First-principles data

rammelsbergite (NiAs2) (space group Pnnm, No. 58), (100) surface plane, 4.7 Å thick layer by DFT-r2SCAN => density of states N(E) averaged over approximately E_F ± 0.2 eV 0.574 states/eV per atom
Ge1 Ni1 Pt1 Si1 (space group P21, No. 4) by AM05 (remark: doubtful: it includes the strain energy of another functional's geometry) => formation enthalpy -0.34 eV atom⁻¹
In8 S3 Se4 Te1, free-standing 2D crystal by DFT-HSE06 => valence band maximum below the vacuum level 6.46 eV
S1 Sn2 Te1(010) surface (space group Cm, No. 8), 8.5 Å thick layer by DFT-PBEsol => valence band maximum below the vacuum level 4.55 eV
Pt3 S2 Se6 Ta1 (space group Pm, No. 6), P-for-S substitution (PS) (next to 2 Pt and 1 Ta), 1/6 substitution by PBE+D3(BJ) => unit-cell edge length a 8.172 Å, cell length b 3.624 Å, c-axis lattice parameter 8.192 Å, average nearest-neighbor distance at the 3-coordinate dopant site 2.436 Å, ΔV_atom/V_atom -1.473 %
orthorhombic tridymite (SiO2) (space group C2221, No. 20) by PBE+D3(BJ) (remark: doubtful: it includes the strain energy of another functional's geometry) => formation enthalpy -2.81 eV atom⁻¹ [measured: SiO2 (α-tridymite): formation enthalpy = -909.06 kJ/mol (298 K)]
Ge3 S1 Se3 Sn1 (space group R3m, No. 160), neutral Sn vacancy (VSn), 32-atom supercell, referenced to the pure elements by RPBE (remark: doubtful: it includes the strain energy of another functional's geometry) => defect formation energy 0.27 eV
defect pyrochlore CsW2O6 by DFT-PBE => average volume per atom 15.8 Å^3/atom
HfSn2N4 (space group P21/m) by DFT-PBEsol => Hf–neighbour distance averaged over the 4 closest atoms 2.063 Å
Co3B (space group Pnma), (001) surface, 8.7 Å film by DFT-PBEsol => surface energy γ 3.06 J/m^2
Al1 As1 In1 P1 (space group I212121, No. 24) by PET-OMAD-S+D3(BJ) (machine-learned potential) => formation enthalpy -0.29 eV atom⁻¹
C4 Hf1 Zr3 (space group Cmmm, No. 65) by optB88-vdW => calculated energy band gap 0.00 eV